Computed values

Rh2LaAs2(100) surface [P4/nmm], 4.3 Å slab by GGA-PBE → mean distance to the nearest neighbour 2.554 Å, distance between the film's outermost nuclei 2.561 Å, shortest distance between two atoms 2.458 Å